Computed values

HSE06 on r2SCAN+rVV10 geometries predicts that Y- and H-doped o-Hf0.5Zr0.5O2 (Pca2₁), Y on 3.12% of cation sites and H on 1.56% of anion sites (0 GPa, one Zr16Hf15YO63H quasirandom supercell, spatially uniform +P to −P switching, tetragonal pathway) (remark: not checked against measurements) has an energy barrier for polarization reversal of 55.6 meV per formula unit. r2SCAN+rVV10 gives polar orthorhombic (Pca21) HfO2 with Ti on 6.25% of the cation sites ((001) epitaxial film, +2% biaxial strain, alloy modeled by one Hf30Ti2O64 SQS, polarization reversal of 32 formula units along the lowest path found without constraints) (remark: not checked against measurements; the path passes a structure below both polar states; its saddle is one of uniform reversal) an energy barrier for polarization reversal of 7.6 meV per formula unit. PBEsol predicts that wurtzite BeO containing 25 at.% magnesium relative to total cations (no applied stress, one quasirandom Be36Mg12O48 supercell, lowest-energy route found for polarity inversion of 48 f.u., path unconstrained) (remark: not checked against measurements) has an energy barrier for polarization reversal of 40.8 meV per formula unit. LDA predicts that polar orthorhombic (Pca21) ZrO2 with Ti on 12.5% of the cation sites ((001) film with εxx = εyy = -2% in the film plane, one Zr28Ti4O64 SQS supercell, all polar units switched together via the tetragonal phase) (remark: not checked against measurements) has an energy barrier for polarization reversal of 44.8 meV per formula unit, an energy of the polarization-reversed state with respect to the starting state, for a fixed dopant arrangement of 2.5 meV per formula unit and a ferroelectric polarization Ps along c, half of the total reversal 2P_s of 64.7 μC/cm2. HSE06 on r2SCAN+rVV10 geometries predicts that wurtzite AlN with Zn on 8.33% of the cation sites and Zr on 8.33% of the cation sites ((0001) film at +3% biaxial strain, one quasi-random Al40Zn4Zr4N48 cell, uniform polarization reversal through the layered hexagonal structure) (remark: not checked against measurements) has an energy barrier for polarization reversal of 171.6 meV per formula unit. PBEsol gives Pca2₁ HfO2 with Y on 6.25% and Nb on 6.25% of the cation sites ((001) epitaxial film, -2% biaxial strain, alloy modeled by one Hf28Y2Nb2O64 SQS, polarization reversal of 32 formula units along the lowest path found without constraints) (remark: not checked against measurements; the path passes a structure below both polar states) an energy barrier for polarization reversal of 29.1 meV per formula unit. r2SCAN gives Se-substituted polar orthorhombic ZrO2 (Pca2_1) with Se on 1.56% of the anion sites (Zr32O63Se cell at zero stress, most favorable ferroelectric switching path found without constraints in 32 formula units) (remark: not checked against measurements) an energy barrier for polarization reversal of 38.3 meV per formula unit. HSE06 on r2SCAN+rVV10 geometries predicts that polar orthorhombic Hf0.5Zr0.5O2 (space group 29) with cation-site Zn at 3.12% and compensating O vacancies on 1.56% of the O sublattice ((001) film with εxx = εyy = -2% in the film plane, one Zr16Hf15ZnO63 SQS supercell, all polar units switched together via the tetragonal phase) (remark: not checked against measurements) has an energy barrier for polarization reversal of 46.7 meV per formula unit. HSE06 on r2SCAN+rVV10 geometries predicts that polar orthorhombic Hf0.25Zr0.75O2 (space group 29) with cation-site La at 6.25% and compensating O vacancies on 1.56% of the O sublattice (zero external stress, one special quasi-random Zr23Hf7La2O63 cell, domain-wall-free switching with interchange of the spacer and polar layers) (remark: not checked against measurements) has an energy barrier for polarization reversal of 38.6 meV per formula unit. r2SCAN predicts that wurtzite GaN containing 33.3 at.% gadolinium relative to total cations ((0001) film, -3% biaxial strain, Ga32Gd16N48 SQS cell, homogeneous polarization switching via the h-BN-like structure) (remark: not checked against measurements) has an energy barrier for polarization reversal of 411.8 meV per formula unit and an energy of the polarization-reversed state with respect to the starting state, for a fixed dopant arrangement of 5.7 meV per formula unit. r2SCAN+rVV10 gives wurtzite GaN with Li on 8.33% of the cation sites and Ta on 8.33% of the cation sites (stress-free, one quasi-random Ga40Li4Ta4N48 cell, uniform polarization reversal through the layered hexagonal structure) (remark: not checked against measurements) an energy barrier for polarization reversal of 269.9 meV per formula unit, an energy of the polarization-reversed state with respect to the starting state, for a fixed dopant arrangement of -6.2 meV per formula unit and a ferroelectric polarization Ps along c, half of the total reversal 2P_s of 122.5 μC/cm2. HSE06 on r2SCAN+rVV10 geometries gives polar orthorhombic (Pca21) HfO2 with Ca on 6.25% of the cation sites and compensating vacancies on 3.12% of the O sites ((001) film at -2% biaxial strain, one quasi-random Hf30Ca2O62 cell, uniform polarization reversal with the polar and spacer layers swapping roles) (remark: not checked against measurements) an energy barrier for polarization reversal of 71.9 meV per formula unit. HSE06 on r2SCAN+rVV10 geometries gives Pca2₁ Hf0.5Zr0.5O2 with Ga on 3.12% and P on 3.12% of the cation sites (0 GPa, one Hf15Zr15GaPO64 quasirandom supercell, spatially uniform +P to −P switching, tetragonal pathway) (remark: not checked against measurements; the tetragonal structure is distorted) an energy barrier for polarization reversal of 40.5 meV per formula unit. r2SCAN+rVV10 predicts that polar orthorhombic (Pca21) Hf0.5Zr0.5O2 with N on 3.12% of the anion sites and compensating vacancies on 1.56% of the O sites ((111) film at 0% biaxial strain, one quasi-random Hf16Zr16O61N2 cell, uniform polarization reversal through the tetragonal structure) (remark: not checked against measurements) has an energy barrier for polarization reversal of 49.9 meV per formula unit, an energy of the polarization-reversed state with respect to the starting state, for a fixed dopant arrangement of 12.2 meV per formula unit, a ferroelectric polarization Ps along c, half of the total reversal 2P_s of 49.4 μC/cm2 and a spontaneous polarization Ps perpendicular to the film plane of 28.8 μC/cm2. r2SCAN+rVV10 predicts that (Zn, Hf)-codoped w-Al0.75Sc0.25N with Zn on 2.08% and Hf on 2.08% of cation sites (no applied stress, one quasirandom Al34Sc12HfZnN48 supercell, lowest-energy route found for polarity inversion of 48 f.u., path unconstrained) (remark: not checked against measurements) has an energy barrier for polarization reversal of 70.3 meV per formula unit. PBEsol gives (Zn, Ti)-codoped w-GaN with Zn on 8.33% and Ti on 8.33% of cation sites ((0001) epitaxial film, +2% biaxial strain, alloy modeled by one Ga40Zn4Ti4N48 SQS, polarization reversal of 48 formula units along the lowest path found without constraints) (remark: not checked against measurements) an energy barrier for polarization reversal of 88.7 meV per formula unit. r2SCAN+rVV10 gives wurtzite AlN with Ca on 16.7% of the cation sites and Hf on 16.7% of the cation sites ((0001) film at -1% biaxial strain, one quasi-random Al32Ca8Hf8N48 cell, uniform polarization reversal through the layered hexagonal structure) (remark: not checked against measurements) an energy barrier for polarization reversal of 377.4 meV per formula unit, an energy of the polarization-reversed state with respect to the starting state, for a fixed dopant arrangement of -15.6 meV per formula unit and a ferroelectric polarization Ps along c, half of the total reversal 2P_s of 118.0 μC/cm2. LDA predicts that wurtzite ZnO with Li on 25% of the cation sites and Ga on 25% of the cation sites (stress-free, one quasi-random Zn24Li12Ga12O48 cell, lowest unconstrained path found for polarization reversal in 48 formula units) (remark: not checked against measurements) has an energy barrier for polarization reversal of 46.8 meV per formula unit. r2SCAN+rVV10 gives Y- and H-doped o-HfO2 (Pca2₁), Y on 3.12% of cation sites and H on 1.56% of anion sites (zero external stress, one special quasi-random Hf31YO63H cell, domain-wall-free switching with interchange of the spacer and polar layers) (remark: not checked against measurements; another path to the same state is lower) an energy barrier for polarization reversal of 95.3 meV per formula unit. PBEsol predicts that Pca2₁ HfO2 with Al on 6.25% and Nb on 6.25% of the cation sites ((001) thin film, in-plane biaxial strain -2%, one Hf28Al2Nb2O64 quasirandom supercell, homogeneous ferroelectric switching along the polar/spacer layer-exchange path) (remark: not checked against measurements) has an energy barrier for polarization reversal of 79.6 meV per formula unit, an energy of the polarization-reversed state with respect to the starting state, for a fixed dopant arrangement of 9.2 meV per formula unit and a ferroelectric polarization Ps along c, half of the total reversal 2P_s of 57.6 μC/cm2. LDA predicts that (Mg, Ti)-codoped w-AlN with Mg on 16.7% and Ti on 16.7% of cation sites ((0001) epitaxial film, -2% biaxial strain, alloy modeled by one Al32Mg8Ti8N48 SQS, polarization reversal of 48 formula units along the lowest path found without constraints) (remark: not checked against measurements) has an energy barrier for polarization reversal of 80.8 meV per formula unit. HSE06 on r2SCAN+rVV10 geometries gives polar orthorhombic (Pca21) Hf0.5Zr0.5O2 with Ce on 12.5% of the cation sites ((111) film at -2% biaxial strain, one quasi-random Hf14Zr14Ce4O64 cell, lowest unconstrained path found for polarization reversal in 32 formula units) (remark: not checked against measurements) an energy barrier for polarization reversal of 14.7 meV per formula unit. PBEsol gives (Na, Ga)-codoped w-ZnO with Na on 16.7% and Ga on 16.7% of cation sites (no applied stress, one quasirandom Zn32Na8Ga8O48 supercell, lowest-energy route found for polarity inversion of 48 f.u., path unconstrained) (remark: not checked against measurements) an energy barrier for polarization reversal of 40.4 meV per formula unit. LDA predicts that (Ca, Sn)-codoped w-GaN with Ca on 16.7% and Sn on 16.7% of cation sites (no applied stress, one quasirandom Ga32Ca8Sn8N48 supercell, lowest-energy route found for polarity inversion of 48 f.u., path unconstrained) (remark: not checked against measurements) has an energy barrier for polarization reversal of 79.2 meV per formula unit.